amorphous Si₃N₄ with 4.3×10¹⁴ cm⁻² NH₂ and 4.3×10¹⁴ cm⁻² NH, reaction N-H* + Hf(OiPr)4 → N-Hf(OiPr)3* + iPrOH (Hf(OiPr)4 = tetraisopropoxohafnium), A = 2.33 nm², P = 10 Pa | transition-state theory on HSE06-D3(BJ)//r2SCAN+rVV10 (remark: r2SCAN+rVV10 missed its lab check on sticking probabilities; its edge-sharing tetrahedra may be unusually reactive; one patch of a glass that a learned potential made; the slab has a lower form) | Arrhenius activation energy of the reaction from the adsorbed state (250 °C): 0.80 eV | log10 of the rate constant of the reaction from the adsorbed state in s⁻¹ (250 °C): 5.6 | log10 of the reverse rate constant in s⁻¹ (250 °C): 12.3 | log10 of the reaction probability per collision (250 °C): 0.0
bare Ru(0001) surface, reaction HfCp(NMe2)3 → C11H22HfN3* + H* (by C-H scission; HfCp(NMe2)3 = (cyclopentadienyl)tris(dimethylamido)hafnium) at a full inhibitor layer of aniline (bound by aniline → C6H6N* + ½ H2; 1.9 per nm²), A = 1.57 nm², P = 10 Pa | transition-state theory on r2SCAN+rVV10 (remark: not checked against measurements; with estimated vibrations) | Arrhenius activation energy of the reaction from the adsorbed state (250 °C): 0.33 eV | log10 of the prefactor of the reaction from the adsorbed state in s⁻¹ (250 °C): 8.4 | log10 of the rate constant of the reaction from the adsorbed state in s⁻¹ (250 °C): 5.2 | log10 of the reverse rate constant in s⁻¹ (250 °C): 4.8 | log10 of the reaction probability per collision (250 °C): -3.9
bare W(110), reaction CH3O3S* + H2O → MeSO3H + OH* at a full inhibitor layer of methanesulfonic acid (bound by MeSO3H → CH3SO3* + ½ H2; 6.1 per nm²), 1.48 nm² cell, gas at 10 Pa | transition-state theory on optB88-vdW//r2SCAN+rVV10 (remark: r2SCAN+rVV10 missed its lab check on layers' densities and losses; a higher saddle may lie on the way; a lower path may exist; includes a rearrangement of the surface; the top comes before the co-reactant splits) | Arrhenius activation energy of the reaction from the adsorbed state (250 °C): 2.02 eV | log10 of the rate constant of the reaction from the adsorbed state in s⁻¹ (250 °C): -6.3
dried amorphous SiO2, with strained, exposed Si and 1.4 free OH per nm², reaction MoCl5 → MoCl4* + Cl* at a full inhibitor layer of (dimethylamino)trimethylsilane (bound by SiMe3(NMe2) → SiC3H9* + C2H6N*; 0.7 per nm²), 1.45 nm² cell, gas at 10 Pa | transition-state theory on r2SCAN+rVV10 (remark: not checked against measurements; one patch of a glass that a learned potential made; the slab has a lower form; with estimated vibrations) | Arrhenius activation energy of the reaction from the adsorbed state (400 °C): 0.96 eV | log10 of the prefactor of the reaction from the adsorbed state in s⁻¹ (400 °C): 11.6 | log10 of the rate constant of the reaction from the adsorbed state in s⁻¹ (400 °C): 4.5 | log10 of the reverse rate constant in s⁻¹ (400 °C): 1.9 | log10 of the forward rate per site in s⁻¹, ignoring the reverse reaction (400 °C): -2.5
bare Cu(111) surface, reaction CH3O3S* + H2 → MeSO3H + H* at a full inhibitor layer of methanesulfonic acid (bound by MeSO3H → CH3SO3* + ½ H2; 5.4 per nm²), A = 1.48 nm², P = 10 Pa | transition-state theory on rev-vdW-DF2//r2SCAN+rVV10 (remark: r2SCAN+rVV10 missed its lab check on layers' densities and losses) | Arrhenius activation energy of the reaction from the adsorbed state (250 °C): 0.44 eV | log10 of the rate constant of the reaction from the adsorbed state in s⁻¹ (250 °C): 8.2 | log10 of the reverse rate constant in s⁻¹ (250 °C): 4.7 | Arrhenius activation energy of desorption of the gaseous product (250 °C): 0.70 eV | log10 of the rate constant of desorption of the gaseous product in s⁻¹ (250 °C): 12.0 | log10 of the reaction probability per collision (250 °C): -9.2
non-crystalline Al₂O₃ with 7.2 surface OH groups per square nanometer, reaction [C2H3O2]* + Ru(tmm)(CO)3 → [C2H3O2]Ru(tmm)(CO)2* + CO (Ru(tmm)(CO)3 = tricarbonyl(trimethylenemethane)ruthenium) at a full inhibitor layer of acetic acid (bound by AcOH + OH* → C2H3O2* + H2O; 5.4 per nm²), A = 1.11 nm², P = 10 Pa | transition-state theory on optB88-vdW//r2SCAN+rVV10 (remark: not checked against measurements; an unconfirmed saddle; one patch of a glass that a learned potential made; the reference layer relaxed to a lower form; the slab has a lower form; with estimated vibrations) | Arrhenius activation energy of the reaction from the adsorbed state (250 °C): 1.63 eV | log10 of the rate constant of the reaction from the adsorbed state in s⁻¹ (250 °C): -3.7 | log10 of the reverse rate constant in s⁻¹ (250 °C): 6.2 | log10 of the reaction probability per collision (250 °C): -15.6
hydroxylated (1̄11) surface of monoclinic ZrO₂, with 4.5 bridging OH groups per nm², reaction Ru(tmm)(CO)3 → Ru(tmm)(CO)2* + CO (Ru(tmm)(CO)3 = tricarbonyl(trimethylenemethane)ruthenium), A = 1.33 nm², P = 10 Pa | transition-state theory on rev-vdW-DF2//r2SCAN+rVV10 (remark: this method missed its lab check on sticking probabilities) | Arrhenius activation energy of the reaction from the adsorbed state (250 °C): 1.49 eV | log10 of the rate constant of the reaction from the adsorbed state in s⁻¹ (250 °C): -1.6 | log10 of the reverse rate constant in s⁻¹ (250 °C): 10.1 | log10 of the reaction probability per collision (250 °C): -14.5
non-crystalline HfO₂ with 6.7 surface OH groups per square nanometer, reaction [C2H5S]* + HfCl4 → Cl* + [C2H5S]HfCl3 at a full inhibitor layer of ethanethiol (bound by EtSH + OH* → C2H5S* + H2O; 3.3 per nm²), less one molecule per cell,, A = 1.19 nm², P = 10 Pa | transition-state theory on ωB97M-V//r2SCAN+rVV10 (remark: not checked against measurements; from a constrained structure, not a true saddle; one patch of a glass that a learned potential made; the true top may be higher; with estimated vibrations) | Arrhenius activation energy of the reaction from the adsorbed state (250 °C): 1.26 eV | log10 of the rate constant of the reaction from the adsorbed state in s⁻¹ (250 °C): 1.0 | log10 of the reaction probability per collision (250 °C): 0.0
bare Mo(110) surface, reaction Hf(NMe2)4 → C8H23HfN4* + H* (by C-H scission; Hf(NMe2)4 = tetrakis(dimethylamido)hafnium) at a full inhibitor layer of (dimethylamino)trimethylsilane (bound by SiMe3(NMe2) → SiC5H14N* + ½ H2; 2.0 per nm²), less one molecule per cell,, A = 1.54 nm², P = 10 Pa | transition-state theory on optB88-vdW//r2SCAN+rVV10 (remark: not checked against measurements; its electronic state is in doubt; with estimated vibrations) | Arrhenius activation energy of the reaction from the adsorbed state (250 °C): 0.38 eV | log10 of the rate constant of the reaction from the adsorbed state in s⁻¹ (250 °C): 9.4 | log10 of the reverse rate constant in s⁻¹ (250 °C): 6.3 | log10 of the reaction probability per collision (250 °C): 0.0
clean TiN(100), reaction Si(nBu)(OH)3 → C4H11O3Si* + H* (by O-H scission, with the H going to the surface's N; Si(nBu)(OH)3 = butyltrihydroxysilane), A = 1.16 nm², P = 10 Pa | transition-state theory on rev-vdW-DF2//r2SCAN+rVV10 (remark: this method missed its lab check on sticking probabilities) | Arrhenius activation energy of the reaction from the adsorbed state (250 °C): 0.37 eV | log10 of the rate constant of the reaction from the adsorbed state in s⁻¹ (250 °C): 10.8 | log10 of the reverse rate constant in s⁻¹ (250 °C): 9.3 | log10 of the forward rate per site in s⁻¹, ignoring the reverse reaction (250 °C): 4.3